formula  symmetry  case  method  remark  result
wurtzite AlN  P6₃mc  Zn–vacancy complex (Zn_{Al}–Vac_{Al}), net magnetization 2 μB (q = 0), 3 μB (q = -1)  HSE06 hybrid DFT  the spin is unsure; may be a broken-symmetry spin state; such values missed their lab check  relaxation energy in charge state 0, from the equilibrium geometry of charge state -1 0.55 eV; Huang–Rhys factor S for relaxation in charge state 0 from the geometry of charge state -1 8.6; accepting-mode phonon energy ħΩ for charge state 0, along the 0/-1 configuration coordinate 51 meV; relaxation energy in charge state -1, from the equilibrium geometry of charge state 0 0.46 eV; Huang–Rhys factor S for relaxation in charge state -1 from the geometry of charge state 0 7.5; accepting-mode phonon energy ħΩ for charge state -1, along the 0/-1 configuration coordinate 46 meV
sinoite (Si₂N₂O)  -  Ti substituting for Si, net magnetization 1 μB (q = -1), 2 μB (q = -2)  r2SCAN meta-GGA  one charge is never the lowest (negative U); the spin is unsure; one charge would lose its carrier to a band; from an extrapolated curve; such values missed their lab check  relaxation energy in charge state -2, from the equilibrium geometry of charge state -1 0.74 eV; Huang–Rhys factor S for relaxation in charge state -2 from the geometry of charge state -1 14
monoclinic ZrO₂  P2₁/c  Ti substituting for Zr, net magnetization 1 μB (q = -1), 2 μB (q = -2)  DD-r2SCAN  such values missed their lab check  relaxation energy in charge state -1, from the equilibrium geometry of charge state -2 0.92 eV; Huang–Rhys factor S for relaxation in charge state -1 from the geometry of charge state -2 14; accepting-mode phonon energy ħΩ for charge state -1, along the -1/-2 configuration coordinate 57 meV; accepting-mode phonon energy ħΩ for charge state -2, along the -1/-2 configuration coordinate 52 meV
diamond cubic Si  Fd-3m  Gd on Si's site  r2SCAN with HSE06 band edges  not converged with the cell's size; a charge may not be stable; unreliable, as a larger cell changes the relaxation energy greatly; this method missed its lab check on levels  Franck-Condon shift dFC for capture of a hole by a center of charge -1 0.23 eV
diamond-cubic Ge  -  P–Sb complex (P_{Ge}–Sb_{Ge}), net magnetization 1 μB (q = +1), 0 μB (q = 0)  HSE06 hybrid DFT  one charge is never the lowest (negative U); it has rearranged away from the named sites; the pair isn't bound at some charges; from an extrapolated curve; such values missed their lab check  relaxation energy in charge state +1, from the equilibrium geometry of charge state 0 0.74 eV; relaxation energy in charge state 0, from the equilibrium geometry of charge state +1 0.51 eV
HfSiO₄  I4₁/amd  N substituting for O, net magnetization 0 μB (q = +1), 1 μB (q = 0)  r2SCAN meta-GGA  one charge is never the lowest (negative U); the same atoms are lower as another defect; the spin is unsure; a lower electronic state was found; such values missed their lab check  relaxation energy in charge state +1, from the equilibrium geometry of charge state 0 1.25 eV; relaxation energy in charge state 0, from the equilibrium geometry of charge state +1 4.63 eV
4H-SiC  P6₃mc  B–Mg complex (B_{Si}–Mg_{Si}), both defects at cubic (k) sites of the Si sublattice, net magnetic moment 2 μB when the charge is +1 and 3 μB when it is 0  r2SCAN meta-GGA  the spin is unsure; a lower electronic state was found; one charge would lose its carrier to a band; from an extrapolated curve; such values missed their lab check  relaxation energy in charge state +1, from the equilibrium geometry of charge state 0 0.28 eV; Huang–Rhys factor S for relaxation in charge state +1 from the geometry of charge state 0 5.8
zinc blende Si₀.₅Ge₀.₅  F-43m  B–vacancy complex (B_{Si}–Vac_{Si}), ordered alloy, total magnetic moment 2 μB for q = -1 and 1 μB for q = -2  r2SCAN meta-GGA  the spin is unsure; the pair isn't bound at some charges; such values missed their lab check  relaxation energy in charge state -1, from the equilibrium geometry of charge state -2 0.13 eV; Huang–Rhys factor S for relaxation in charge state -1 from the geometry of charge state -2 11; accepting-mode phonon energy ħΩ for charge state -1, along the -1/-2 configuration coordinate 12 meV; relaxation energy in charge state -2, from the equilibrium geometry of charge state -1 0.08 eV; Huang–Rhys factor S for relaxation in charge state -2 from the geometry of charge state -1 8.9; accepting-mode phonon energy ħΩ for charge state -2, along the -1/-2 configuration coordinate 9 meV
hexagonal La2O3  P-3m1  C on La's site, net spin 2 μB at charge -3 and 1 μB at charge -4  HISS  the same atoms are lower as another defect; such values missed their lab check  relaxation energy in charge state -3, from the equilibrium geometry of charge state -4 1.11 eV; Huang–Rhys factor S for relaxation in charge state -3 from the geometry of charge state -4 39; accepting-mode phonon energy ħΩ for charge state -3, along the -3/-4 configuration coordinate 24 meV; relaxation energy in charge state -4, from the equilibrium geometry of charge state -3 1.08 eV; Huang–Rhys factor S for relaxation in charge state -4 from the geometry of charge state -3 34; accepting-mode phonon energy ħΩ for charge state -4, along the -3/-4 configuration coordinate 26 meV
baddeleyite-type HfO₂  -  Y–vacancy complex (Y_{Hf}–Vac_{O}), at the O site with 3 Hf neighbors (average distance 2.08 Å), spin moment 0 μB in the -1 charge state and 1 μB in the -2 charge state  HISS  the pair isn't bound at some charges; such values missed their lab check  relaxation energy in charge state -1, from the equilibrium geometry of charge state -2 0.88 eV; Huang–Rhys factor S for relaxation in charge state -1 from the geometry of charge state -2 21; accepting-mode phonon energy ħΩ for charge state -1, along the -1/-2 configuration coordinate 34 meV; accepting-mode phonon energy ħΩ for charge state -2, along the -1/-2 configuration coordinate 33 meV
C  Fd-3m  substitutional Cl, net magnetization 1 μB (q = +2), 2 μB (q = +1)  HSE06 hybrid DFT  the spin is unsure; such values missed their lab check  relaxation energy in charge state +2, from the equilibrium geometry of charge state +1 0.55 eV; Huang–Rhys factor S for relaxation in charge state +2 from the geometry of charge state +1 6.8; accepting-mode phonon energy ħΩ for charge state +2, along the +2/+1 configuration coordinate 81 meV; relaxation energy in charge state +1, from the equilibrium geometry of charge state +2 0.66 eV; Huang–Rhys factor S for relaxation in charge state +1 from the geometry of charge state +2 8.9; accepting-mode phonon energy ħΩ for charge state +1, along the +2/+1 configuration coordinate 75 meV
wurtzite GaN  P6₃mc  Cd–Cd complex (Cd_{Ga}–Cd_{Ga}), net magnetization 2 μB (q = 0), 1 μB (q = -1)  HISS  such values missed their lab check  relaxation energy in charge state 0, from the equilibrium geometry of charge state -1 0.45 eV; Huang–Rhys factor S for relaxation in charge state 0 from the geometry of charge state -1 12; accepting-mode phonon energy ħΩ for charge state 0, along the 0/-1 configuration coordinate 29 meV; relaxation energy in charge state -1, from the equilibrium geometry of charge state 0 0.64 eV; Huang–Rhys factor S for relaxation in charge state -1 from the geometry of charge state 0 15; accepting-mode phonon energy ħΩ for charge state -1, along the 0/-1 configuration coordinate 36 meV
α-Al₂O₃  -  Si substituting for Al, total magnetic moment 1 μB for q = 0 and 0 μB for q = -1, metastable configuration at q = 0  r2SCAN meta-GGA  it has rearranged away from the named sites; one charge is never the lowest (negative U); such values missed their lab check  relaxation energy in charge state 0, from the equilibrium geometry of charge state -1 1.94 eV; Huang–Rhys factor S for relaxation in charge state 0 from the geometry of charge state -1 30; accepting-mode phonon energy ħΩ for charge state 0, along the 0/-1 configuration coordinate 59 meV; relaxation energy in charge state -1, from the equilibrium geometry of charge state 0 1.96 eV; Huang–Rhys factor S for relaxation in charge state -1 from the geometry of charge state 0 26; accepting-mode phonon energy ħΩ for charge state -1, along the 0/-1 configuration coordinate 69 meV
monoclinic Ga₂O₃  -  S substituting for O, oxygen site having 3 gallium neighbours, mean distance 1.91 Å, excess of spin-up over spin-down worth 0 μB at charge +4 and 1 μB at charge +3, charge +4 relaxed to a metastable form  HISS  it has rearranged away from the named sites; the same atoms are lower as another defect; a lower electronic state was found; one charge is never the lowest (negative U); such values missed their lab check  relaxation energy in charge state +4, from the equilibrium geometry of charge state +3 3.67 eV
beta-Si3N4  P63/m  Hf on Si's site next to interstitial O, net spin 1 μB at charge -1 and 0 μB at charge -2, in a metastable form at charge -1  HISS  one charge is never the lowest (negative U); such values missed their lab check  relaxation energy in charge state -1, from the equilibrium geometry of charge state -2 0.99 eV; Huang–Rhys factor S for relaxation in charge state -1 from the geometry of charge state -2 15; accepting-mode phonon energy ħΩ for charge state -1, along the -1/-2 configuration coordinate 59 meV; relaxation energy in charge state -2, from the equilibrium geometry of charge state -1 1.05 eV; Huang–Rhys factor S for relaxation in charge state -2 from the geometry of charge state -1 14; accepting-mode phonon energy ħΩ for charge state -2, along the -1/-2 configuration coordinate 65 meV
wurtzite ZnO  -  Te substituting for O, net magnetization 0 μB (q = +2), 1 μB (q = +1)  HSE06 hybrid DFT  a lower electronic state was found; from an extrapolated curve; such values missed their lab check  relaxation energy in charge state +1, from the equilibrium geometry of charge state +2 1.87 eV
bixbyite In2O3  Ia-3  N on O's site, net spin 0 μB at charge +1 and 1 μB at charge 0  HISS  one charge is never the lowest (negative U); a lower electronic state was found; from an extrapolated curve; such values missed their lab check  relaxation energy in charge state 0, from the equilibrium geometry of charge state +1 4.47 eV
tetragonal SrTiO₃  I4/mcm  Ti vacancy defect, total magnetic moment 0 μB for q = 0 and 1 μB for q = -1, metastable configuration at q = 0  DD-r2SCAN  a lower electronic state was found; one charge is never the lowest (negative U); one charge would lose its carrier to a band; depends on the cell's size; may include a distortion of the host itself; such values missed their lab check  relaxation energy in charge state 0, from the equilibrium geometry of charge state -1 0.78 eV; Huang–Rhys factor S for relaxation in charge state 0 from the geometry of charge state -1 26; accepting-mode phonon energy ħΩ for charge state 0, along the 0/-1 configuration coordinate 20 meV; relaxation energy in charge state -1, from the equilibrium geometry of charge state 0 1.16 eV; Huang–Rhys factor S for relaxation in charge state -1 from the geometry of charge state 0 38; accepting-mode phonon energy ħΩ for charge state -1, along the 0/-1 configuration coordinate 24 meV
zinc-blende CdTe  F-43m  interstitial Te, net spin 0 μB at charge +2 and 1 μB at charge +1  HSE06 hybrid DFT  the same atoms are lower as another defect; from an extrapolated curve; such values missed their lab check  relaxation energy in charge state +2, from the equilibrium geometry of charge state +1 0.76 eV
ZB GaAs  -  Cu–H complex (Cu_{Ga}–Hᵢ), net magnetization 1 μB (q = 0), 0 μB (q = -1)  HISS  from an extrapolated curve; such values missed their lab check  relaxation energy in charge state 0, from the equilibrium geometry of charge state -1 0.10 eV; Huang–Rhys factor S for relaxation in charge state 0 from the geometry of charge state -1 6.8
zinc blende ZnS  -  P substituting for S, net magnetization 0 μB (q = +1), 1 μB (q = 0)  r2SCAN meta-GGA  the spin is unsure; one charge would lose its carrier to a band; such values missed their lab check  relaxation energy in charge state 0, from the equilibrium geometry of charge state +1 2.84 eV
InGaZnO₄  P2/m  Si–F complex (Si_{Ga}–Fᵢ), no cation disorder, net spin moment per supercell 2 μB in charge state +2 and 1 μB in charge state +1  DD-r2SCAN  the same atoms are lower as another defect; the pair isn't bound at some charges; such values missed their lab check  relaxation energy in charge state +2, from the equilibrium geometry of charge state +1 1.15 eV; Huang–Rhys factor S for relaxation in charge state +2 from the geometry of charge state +1 39; accepting-mode phonon energy ħΩ for charge state +2, along the +2/+1 configuration coordinate 25 meV; relaxation energy in charge state +1, from the equilibrium geometry of charge state +2 1.41 eV; Huang–Rhys factor S for relaxation in charge state +1 from the geometry of charge state +2 41; accepting-mode phonon energy ħΩ for charge state +1, along the +2/+1 configuration coordinate 31 meV
α-quartz GeO₂  P3₁21  O vacancy defect, net magnetization 0 μB (q = +2), 1 μB (q = +1)  HISS  one charge is never the lowest (negative U); an unsure charge correction; from an extrapolated curve; such values missed their lab check  relaxation energy in charge state +1, from the equilibrium geometry of charge state +2 5.33 eV
zinc blende BN  -  Cu substituting for B, net magnetization 1 μB (q = -1), 0 μB (q = -2)  r2SCAN meta-GGA  such values missed their lab check  relaxation energy in charge state -1, from the equilibrium geometry of charge state -2 0.41 eV; Huang–Rhys factor S for relaxation in charge state -1 from the geometry of charge state -2 3.5; accepting-mode phonon energy ħΩ for charge state -1, along the -1/-2 configuration coordinate 99 meV; relaxation energy in charge state -2, from the equilibrium geometry of charge state -1 0.41 eV; Huang–Rhys factor S for relaxation in charge state -2 from the geometry of charge state -1 3.5; accepting-mode phonon energy ħΩ for charge state -2, along the -1/-2 configuration coordinate 102 meV
MgO  Fm-3m  Au substituting for Mg, net magnetization 0 μB (q = +3), 1 μB (q = +2)  DD-r2SCAN  such values missed their lab check  relaxation energy in charge state +3, from the equilibrium geometry of charge state +2 1.64 eV; Huang–Rhys factor S for relaxation in charge state +3 from the geometry of charge state +2 22; accepting-mode phonon energy ħΩ for charge state +3, along the +3/+2 configuration coordinate 72 meV; relaxation energy in charge state +2, from the equilibrium geometry of charge state +3 1.75 eV; Huang–Rhys factor S for relaxation in charge state +2 from the geometry of charge state +3 26; accepting-mode phonon energy ħΩ for charge state +2, along the +3/+2 configuration coordinate 64 meV
rutile TiO₂  -  Y substituting for Ti, net magnetization 1 μB (q = 0), 0 μB (q = -1)  DD-r2SCAN  depends on the cell's size; from an extrapolated curve; such values missed their lab check  relaxation energy in charge state 0, from the equilibrium geometry of charge state -1 1.12 eV; Huang–Rhys factor S for relaxation in charge state 0 from the geometry of charge state -1 29
rhombohedral LaAlO3  R-3c  vacancy of La, net spin 5 μB at charge +2 and 4 μB at charge +1  HISS  from an extrapolated curve; such values missed their lab check  relaxation energy in charge state +2, from the equilibrium geometry of charge state +1 1.31 eV; Huang–Rhys factor S for relaxation in charge state +2 from the geometry of charge state +1 40
cubic Y₂O₃  -  Y vacancy defect, at the Y site with 6 O neighbors (average distance 2.28 Å), spin moment 1 μB in the -2 charge state and 0 μB in the -3 charge state  DD-r2SCAN  one charge is never the lowest (negative U); such values missed their lab check  relaxation energy in charge state -2, from the equilibrium geometry of charge state -3 1.32 eV; Huang–Rhys factor S for relaxation in charge state -2 from the geometry of charge state -3 34; accepting-mode phonon energy ħΩ for charge state -2, along the -2/-3 configuration coordinate 34 meV; relaxation energy in charge state -3, from the equilibrium geometry of charge state -2 1.43 eV; Huang–Rhys factor S for relaxation in charge state -3 from the geometry of charge state -2 34; accepting-mode phonon energy ħΩ for charge state -3, along the -2/-3 configuration coordinate 37 meV
ordered Hf₀.₅Zr₀.₅O₂  Pc  Sc substituting for Hf, net magnetization 2 μB (q = +1), 1 μB (q = 0)  HISS  the same atoms are lower as another defect; such values missed their lab check  relaxation energy in charge state +1, from the equilibrium geometry of charge state 0 1.35 eV; Huang–Rhys factor S for relaxation in charge state +1 from the geometry of charge state 0 34; accepting-mode phonon energy ħΩ for charge state +1, along the +1/0 configuration coordinate 35 meV; relaxation energy in charge state 0, from the equilibrium geometry of charge state +1 1.43 eV; Huang–Rhys factor S for relaxation in charge state 0 from the geometry of charge state +1 34; accepting-mode phonon energy ħΩ for charge state 0, along the +1/0 configuration coordinate 38 meV
cubic Sc₂O₃  -  Al substituting for Sc, scandium site having 6 oxygen neighbours, mean distance 2.12 Å, excess of spin-up over spin-down worth 1 μB at charge +1 and 0 μB at charge 0, charge 0 relaxed to a metastable form  DD-r2SCAN  from an extrapolated curve; such values missed their lab check  relaxation energy in charge state +1, from the equilibrium geometry of charge state 0 1.49 eV; Huang–Rhys factor S for relaxation in charge state +1 from the geometry of charge state 0 33
zinc blende GaP  F-43m  Si substituting for P, net magnetization 1 μB (q = 0), 0 μB (q = -1)  HSE06 hybrid DFT  from an extrapolated curve; such values missed their lab check  relaxation energy in charge state 0, from the equilibrium geometry of charge state -1 0.10 eV; Huang–Rhys factor S for relaxation in charge state 0 from the geometry of charge state -1 4.8
rutile SnO₂  P4₂/mnm  Ca substituting for Sn, net magnetization 1 μB (q = -1), 0 μB (q = -2)  HSE06 hybrid DFT  such values missed their lab check  relaxation energy in charge state -1, from the equilibrium geometry of charge state -2 0.80 eV; Huang–Rhys factor S for relaxation in charge state -1 from the geometry of charge state -2 23; accepting-mode phonon energy ħΩ for charge state -1, along the -1/-2 configuration coordinate 27 meV; relaxation energy in charge state -2, from the equilibrium geometry of charge state -1 1.27 eV; Huang–Rhys factor S for relaxation in charge state -2 from the geometry of charge state -1 35; accepting-mode phonon energy ħΩ for charge state -2, along the -1/-2 configuration coordinate 32 meV